PET-MAD-S 1.6 (machine-learned potential) run on ordered KBeAs₀.₂₅P₀.₇₅ in Imm2, #44 finished: compression modulus = 48 GPa
LDA run on LaYAgAl in P4mm (remark: doubtful: it includes the strain energy of another functional's geometry) finished: ΔH_f = -0.34 eV atom⁻¹
r²SCAN run on tetragonal Heusler Rh₂FeSb finished: lowest Γ-point phonon frequency excluding acoustic modes (imaginary reported as negative) = 106.1 cm^-1
r²SCAN run on BaMg2P2 in Fddd finished: Debye temperature from elastic constants = 298.5 K
PBEsol run on InScCO in P6₃mc, #186 finished: compression modulus = 149 GPa
HSE06 run on L12 Rh₃Ti, uniaxial strain ∥ [111]: -1.5% finished: lowest Γ-point phonon frequency excluding acoustic modes (imaginary reported as negative) = 169.5 cm^-1
r²SCAN run on AuGeAs2 in C2/m, +1% biaxial strain in the (100) plane (remark: without LO-TO splitting) finished: highest optical phonon frequency at Γ = 252 cm^-1
HSE06+D3(BJ) run on GaB₂N₂P in P3m1, #156 finished: ΔH_f = -0.21 eV atom⁻¹
MACE-MPA-0 (machine-learned potential) run on rubidium silver telluride RbAg₃Te₂ in P3̄m1, #164 (remark: doubtful: it relaxed to a cell whose proportions differ from the given one's by over 8%) finished: lowest Γ-point phonon frequency excluding acoustic modes (imaginary reported as negative) = 27.20 cm^-1
PBEsol run on zirconium aluminum gallium carbide Zr₆Al₂GaC₃ in C2/m, #12, biaxial ε_∥ = -1%, (001) plane (remark: without LO-TO splitting) finished: highest optical phonon frequency at Γ = 608 cm^-1
r²SCAN run on lanthanum yttrium gold germanide LaYAuGe in Amm2, #38 finished: intrinsic resistivity at 300 K = 66.7 micro-ohm cm
PBEsol run on CdCu₂SiSe₂Te₂ in Fmm2, #42 (remark: without LO-TO splitting) finished: highest optical phonon frequency at Γ = 374 cm^-1
vdW-DF2 run on CoSiN₂ in P6₃/mmc, #194 finished: V/N = 10.5 Å³ per atom
r2SCAN-L run on Mg2Cu3S4Te in R3m, +1.5% uniaxial strain along [0001] finished: electronic DOS in a window of about ±0.2 eV centered on the Fermi energy = 0.668 states/eV per atom
r²SCAN run on ordered Mg₀.₅Cd₀.₂₅Zn₀.₂₅Te in Pmm2, #25 finished: harmonic average of the effective mass of holes over crystal directions = 0.338 mₑ, ω_max(Γ) of the simulation cell = 264.2 cm^-1, ΔH_mix relative to Cd₃ZnTe₄ (Pmm2) and Mg₃ZnTe₄ (Pmm2) = 1.669 meV per atom
PET-MAD-S 1.6 (machine-learned potential) run on Au-Zn compound Au₂Zn in C2/m, #12 finished: ω_max(Γ) of the simulation cell = 165.8 cm^-1